Computed values

We ran PBE0-D3(BJ)//ωB97X-D3(BJ) on the SnF2 + F⁻ channel of DEA to gaseous SnF3 (remark: not checked against measurements) and found that its E_th (thermochemical, 0 K) is -0.66 eV.
We ran transition-state theory on ωB97M-V//r²SCAN+rVV10 on the reaction O-H* + WF6 → O-WF5* + HF (first ligand exchange) on hydroxylated α-Al2O3(0001), with 15.3 bridging OH per nm² (1.37 nm² cell) (remark: r2SCAN+rVV10 missed its lab check on barriers; the products lie above the transition state) and found that its log10 of the rate constant in s⁻¹ from an intermediate at 100 °C is 7.4, its log10 of the rate constant in s⁻¹ from an intermediate at 200 °C is 8.8, its log10 of the rate constant in s⁻¹ from an intermediate at 300 °C is 9.6 and its log10 of the rate constant in s⁻¹ from an intermediate at 400 °C is 10.2.
When Ta in place of one Si atom 4.4 Å below the Si-terminated tetragonal WSi2(112) surface is calculated with RPBE on rescaled rev-vdW-DF2 geometries (remark: the same calculation in rev-vdW-DF2 missed its lab check on pure metals), the formation energy of substitutional Ta on the Si site (referenced to the elemental solids) is 1.51 eV.
When Si-Si bond oxidation by H2O2 in water (silicon cluster model SiH2(OH)-Si(OH)3) (3 further explicit waters, etchant at 1 mol/L, multistep oxidation) is calculated with DLPNO-CCSD(T)/CBS//B3LYP-D4 plus ωB97M-V/SMD solvation (remark: this method missed its lab check; the change with temperature is unreliable), the common logarithm of the transition-state theory (TST) rate per bond per second in 1 molar etchant at 80 °C is -2.8.
When Cu on Hf's site in HfZrO4 in Pc (net spin 1 μB at charge -2 and 0 μB at charge -3) is calculated with DFT-r2SCAN (remark: one vibration describes it poorly; such values missed their lab check), the Huang–Rhys S of the final charge state -2 after a vertical transition at the geometry of charge state -3 is 53, the effective vibrational quantum ħΩ at charge -2 along the generalized coordinate Q between charge states -2 and -3 is 23 meV, the Huang–Rhys S of the final charge state -3 after a vertical transition at the geometry of charge state -2 is 40 and the effective vibrational quantum ħΩ at charge -3 along the generalized coordinate Q between charge states -2 and -3 is 17 meV.
When an O atom (bonded to 1 In and 2 Ga; 3.62 Å from the defect) at interstitial H (charge +1; as a hydroxyl; nearest metals Ga at 2.3 Å, Zn at 2.5 Å, Zn at 2.9 Å, In at 3.0 Å and In at 3.1 Å) in amorphous In-Ga-Zn oxide (In:Ga:Zn = 2:2:1) is calculated with DFT-r2SCAN (remark: not checked against measurements; a learned potential made the glass; without the cell's charged background, about 0.2 eV higher per unit of positive charge; with the core hole its sign may differ), the ΔE_B(O 1s, initial state) with respect to the pristine-film O average is 0.18 eV and the initial-state O 1s core-level shift (CLS) from the same atom's binding energy in the pristine structure is 0.10 eV.
We ran harmonic transition-state theory on r²SCAN+rVV10//rev-vdW-DF2 on the reaction MoO2F2* + H* → MoO2F* + HF* on the Mo(110) surface (remark: the same calculation in rev-vdW-DF2 missed its lab check on barriers; only an estimate, as no saddle converged) and found that its log10 k_fwd (s⁻¹ per site, unit coverages) at 200 °C is -6.3, its log10 k_fwd (s⁻¹ per site, unit coverages) at 300 °C is -2.6, its log10 k_fwd (s⁻¹ per site, unit coverages) at 400 °C is 0.1 and its log10 of the reverse rate constant in s⁻¹ at 300 °C, per site at unit coverages is 9.1.
We ran r²SCAN+rVV10 on the reaction Si-O + H2 → Si-H + H-O of one molecule with one Si-O bond in Si40O40N18C10H14 model of amorphous SiOCN with 11 at.% hydrogen (at one 1.62 Å bond picked as typical, with the attacked Si bonded to 3 O and 1 N, and the leaving O to 2 Si at an angle of 120° to the bond, in the product) (remark: the glass is a bond-switching model; the attacked bond doesn't fully break) and found that its net Bader charge of the silicon atom under attack is 3.13 e, its leaving O Bader charge is -1.52 e, its atoms-in-molecules (AIM) net charge of the molecule's attacking hydrogen is -0.69 e and its QTAIM charge of the transferred H atom is 0.67 e.
When the reaction Ru(tmm)(CO)3 → Ru(tmm)(CO)2* + CO* (Ru(tmm)(CO)3 = tricarbonyl(trimethylenemethane)ruthenium) at a full inhibitor layer of N,N-dimethylaniline (bound by PhNMe2 → C8H10N* + ½ H2; 2.2 per nm²) on bare TiN(100) surface (1.78 nm² cell, gas at 10 Pa) is calculated with transition-state theory on optB88-vdW//r²SCAN+rVV10 (remark: not checked against measurements; its electronic state is in doubt; with estimated vibrations), the Arrhenius activation energy for reaction from the adsorbed state (250 °C) is 1.88 eV, the lg(k/s⁻¹) for the reaction starting from the adsorbed state, 250 °C is -6.8 and the log10 of the one-way (forward) rate per site in s⁻¹ at 250 °C, with no reverse reaction is -14.7.
When HfCl4 adsorbed on a full inhibitor layer of butanethiol (bound by BuSH + OH* → C4H9S* + H2O; 5.6 per nm²), less one molecule per cell, on Cu2O(100) with a bridging OH density of 5.6 nm⁻², as a model of the native oxide on Cu (1.43 nm² cell, gas at 10 Pa) is calculated with transition-state theory on r²SCAN+rVV10 (remark: not checked against measurements; with estimated vibrations), the log10 of the equilibrium fractional coverage by the intact molecule at 250 °C, ignoring reactions is -9.5.
We ran DFT-HSE06 on F_O in amorphous In-Ga-Zn-O (In:Ga:Zn = 2:3:1) (at an O site originally bonded to Ga at 1.83 Å, In at 2.01 Å, In at 2.33 Å) (remark: a learned potential made the glass; not checked against measurements; one site in one model; the ion has left its site, so it's more like an interstitial near a neutral vacancy) and found that its E_c − ε(+/−) is 0.01 eV.
When a Ga atom (bonded to 4 O; 3.55 Å from the defect) at an O vacancy holding one H (charge +1; as H on metal; the missing O was bonded to 1 In, 1 Ga and 2 Zn; nearest metals In at 2.0 Å, Zn at 2.3 Å, Zn at 2.4 Å, Ga at 2.7 Å and Zn at 3.5 Å) in amorphous mixed oxide of indium, gallium and zinc in the atomic proportions 1:1:2 is calculated with DFT-r2SCAN (remark: such values missed their lab check; a learned potential made the glass; includes a lasting rearrangement of the glass), the nuclear quadrupole coupling constant C_Q of ⁷¹Ga is 12.0 MHz and the asymmetry parameter η of the electric field gradient tensor is 0.83.
When MoCl5 adsorbed on a full inhibitor layer of tris(dimethylamino)(methyl)silane (bound by SiMe(NMe2)3 + H* → SiC5H15N2* + C2H7N; 1.4 per nm²) on amorphous SiO2 with 4.1 OH per 100 Å² of surface (1.45 nm² cell) is calculated with optB88-vdW//r²SCAN+rVV10 (remark: not checked against measurements; one patch of a glass that a learned potential made; the adsorbed precursor is ionized, so this holds only at about one per cell; the slab has a lower form), the molecular adsorption energy (negative if bound) is -0.98 eV.
We ran DFT-r2SCAN on an In atom (bonded to 5 O; to 6 O without the defect; 2.64 Å from the defect) at an O vacancy (charge 0; the missing O was bonded to 2 In, 1 Ga and 1 Zn; nearest metals Ga at 2.0 Å, Zn at 2.5 Å, In at 2.6 Å, In at 2.9 Å and Zn at 3.3 Å) in underdense amorphous InGaZnO4 of density 4.75 g/cm³ (remark: not checked against measurements; a learned potential made the glass; with the core hole its sign may differ) and found that its ΔE_B(In 1s, initial state) with respect to the pristine-film In average is 0.04 eV and its initial-state In 1s core-level shift (CLS) from the same atom's binding energy in the pristine structure is 0.22 eV.
When the V_Ge defect in zinc-blende SiGe (an ordered alloy, charge -3, spin 1/2, about C2v symmetry, nucleus: Si with 3 Ge at 2.47 to 2.56 Å and 1 Si at 2.73 Å, with the most spin, mean of 2 alike) is calculated with r²SCAN on HSE06 geometries (remark: a lower, rearranged state exists; the state is in doubt), the N↑ − N↓ in the atom's Voronoi cell is 0.179 electrons.
When AlMe3 adsorbed on bare hexagonal La2O3(0001) (coverage 0.83 per nm², intact) is calculated with HSE06-D3//r²SCAN+rVV10 (remark: not checked against measurements), the adsorption energy with respect to half a free trimethylaluminum dimer is -2.29 eV.
When the reaction Al(dmap)I* → AlI* + dmap* on Al/Ni-terminated NiAl(110) (dmap: 1-dimethylamino-2-propoxide) is calculated with RPBE//rev-vdW-DF2 (remark: this method puts whole depositions too far uphill), the reaction energy for separately adsorbed reactants and products is 1.05 eV.
We ran one-shot HSE06 on r²SCAN+rVV10 orbitals and geometries on a Pca2_1 HfO2 (001) slab in vacuum (6 cation layers) (polar axis c, 1×2 cell, with 2 × (OH⁻ added on the positive face and H⁺ added on the negative face), doped with 1 Mg for Hf and 1 O vacancy per 52 Å² cell, dopants in the middle layers) (remark: not checked against measurements; the doped film is only metastable) and found that its solution energy (taking up rock-salt MgO and giving off monoclinic HfO2) is 0.711 eV per Mg.
When a Cl atom (in CH3AlCl; bonded to Al, and to Rh of the surface) of reacted AlMe2Cl (split into CH3AlCl (on Rh) and CH3 (on Rh)) on bare Rh(111) (coverage 1.01 per nm²) is calculated with r²SCAN+rVV10 (remark: other products may be lower), the r(Cl-Al) is 2.27 Å, the length of the Cl-Rh bond to the substrate is 2.45 Å and the perpendicular height above the outermost heavy atom of the adsorbate-free substrate is 2.5 Å.
When a Si dangling bond (three Si back bonds) near the interface of ZrO2/SiO2/Si(001) (0.6 Å into the Si from interface 1, the upper (001) face of Si against SiO2, Fermi level at the VBM of Si, against H2 molecules) is calculated with DFT-HSE06 (remark: one site in one model; not checked against measurements), the E_f from the H-passivated site, q = +1 is 1.19 eV, the E_f from the H-passivated site, q = 0 is 1.18 eV and the E_f from the H-passivated site, q = -1 is 2.00 eV.
We ran ωB97M-V//ωB97X-D3(BJ) on SiF2(NH2)⁺ formation from gaseous SiF3(NH2)⁺ by neutral loss of F (remark: not checked against measurements) and found that its reaction energy for dissociation at 0 K is 3.80 eV.
We ran ωB97M-V/SMD//B3LYP-D4 on rupture of the Si–O linkage of Si(OSiH3)F2-OSiH3 (a molecular model of SiO2) in water on attack by HO2⁻ (whose O–O linkage stays intact) (3 further explicit waters, etchant at 1 mol/L, associative path) (remark: this method missed its lab check) and found that its gas-phase electronic contribution to ΔG‡ at 25 °C is 132.3 kJ mol⁻¹, its ΔΔG‡_solv (continuum model, 25 °C) is -58.6 kJ mol⁻¹, its ZPE part of the Gibbs barrier (25 °C) is -12.0 kJ mol⁻¹, its finite-temperature enthalpy correction to the Gibbs free energy barrier (without ZPVE) at 25 °C is -6.5 kJ mol⁻¹ and its entropic barrier −TΔS‡ at 25 °C is 15.6 kJ mol⁻¹.
We ran DFT-PBEsol on interstitial Ca in CaSi2 in R-3m (remark: not checked against measurements) and found that its E_f,eff (300 °C, stoichiometric composition) is 3.61 eV.
We ran scalar-relativistic ωB97M-V on the Cl–Te pair (neutral atoms, isolated) (lowest electronic state found, head-on collision, by centre-of-mass energy) (remark: not checked against measurements) and found that its minimum internuclear distance at a collision energy of 1000 eV is 0.590 Å and its minimum internuclear distance at a collision energy of 3000 eV is 0.3964 Å.
When IrAl(110) slab with Al/Ir termination and an AlCl adsorbate layer (1.02 nm² cell) is calculated with RPBE//rev-vdW-DF2 (remark: not checked against measurements), the average binding energy per adsorbate at 7.8 per nm², with negative meaning bound is -2.49 eV and the average binding energy per adsorbate at 8.8 per nm², with negative meaning bound is -2.30 eV.
When an O vacancy near the interface of Si4O5N2 on Si(001) (1.9 Å into the amorphous Si4O5N2 from interface 1, total charge 0, reaction: among the atoms of Si-Si + H2O, a step that breaks Si-Si and O-H and forms Si-H and Si-H) is calculated with RPBE + transition-state theory with a kT/h prefactor (remark: one path at one site in one model; a more direct path may be much lower; not checked against measurements), the decadic logarithm of the forward rate constant in 1/s, corrected for zero-point energy, at 125 °C is 5.4, the decadic logarithm of the forward rate constant in 1/s, corrected for zero-point energy, at 400 °C is 8.7, the zero-point-corrected log10 of the reverse reaction rate in s⁻¹ at 125 °C is 6.3 and the zero-point-corrected log10 of the reverse reaction rate in s⁻¹ at 400 °C is 9.3.
We ran vdW-DF2 on propene adsorbed on bare Cu(111) (coverage 1.14 per nm², intact) (remark: the same calculation in r2SCAN+rVV10 missed its lab check) and found that its adsorption energy, defined as E(adsorbate/surface) − E(surface) − E(free adsorbate) is -0.30 eV.
We ran r²SCAN+rVV10 on a freestanding ZrO2 membrane with (-111) faces and 5 cation layers, derived from the monoclinic P21/c polymorph (with 1 HF taken up on each face per 44 Å² cell) (remark: not checked against measurements) and found that its cation Bader charge averaged over cation layer 1 on both sides (layer 1 = outermost) is 2.67 e, its cation Bader charge averaged over cation layer 2 on both sides (layer 1 = outermost) is 2.68 e and its cation Bader charge averaged over cation layer 3 on both sides (layer 1 = outermost) is 2.67 e.
We ran LAK on r²SCAN geometries on an O atom (neighbours Zn at 1.95 Å (which has 4 O), Zn at 1.97 Å (4 O), Zn at 1.99 Å (4 O), Ga at 2.10 Å (4 O); 2.45 Å from the defect) at interstitial H (charge -1; as H on metal; nearest metals Ga at 1.6 Å, Ga at 2.4 Å, Zn at 2.4 Å, Zn at 2.9 Å and In at 3.2 Å) in amorphous mixed oxide of indium, gallium and zinc in the atomic proportions 5:1:6 (remark: such values missed their lab check; a learned potential made the glass; usually not the lowest form at this charge) and found that its ¹⁷O QCC (C_Q) is 1.14 MHz and its asymmetry parameter η of the electric field gradient tensor is 0.68.
When NiAs-type NiBi in P63/mmc (r2SCAN structure) is calculated with r²SCAN + Boltzmann transport with a constant mean free path (remark: not checked against measurements), the three-axis average of the transverse orbital MR at a field-mean free path product of 100 T nm is 0.94 %, the three-axis average of the transverse orbital MR at a field-mean free path product of 1000 T nm is 28 %, the longitudinal orbital magnetoresistance Δρ/ρ at Bℓ = 100 T nm, averaged over three axes is 0.46 % and the longitudinal orbital magnetoresistance Δρ/ρ at Bℓ = 1000 T nm, averaged over three axes is 12 %.
We ran r²SCAN with a full core hole on an O atom (of a hydroxyl; neighbours In at 2.08 Å (which has 5 O), In at 2.19 Å (6 O); H at 0.970 Å; 0.97 Å from the defect) at interstitial H (charge +1; as a hydroxyl; nearest metals In at 2.6 Å, In at 2.6 Å, Ga at 2.8 Å, In at 2.8 Å and In at 3.2 Å) in amorphous In-Ga oxide (In:Ga = 3:1) (remark: such values missed their lab check; a learned potential made the glass; includes a lasting rearrangement of the glass) and found that its O K-edge XAS onset shift vs. the same atom in the defect-free structure is 1.83 eV and its centre-of-gravity shift of the O K-edge absorption spectrum with respect to the same atom in the defect-free cell is 0.84 eV.
When the CF3OCF2 + F⁻ channel of DEA to gaseous CF3OCF3 (parent molecule: bis(trifluoromethyl) ether) is calculated with ωB97M-V//ωB97X-D3(BJ) (remark: not checked against measurements), the E_th (thermochemical, 0 K) is 2.10 eV.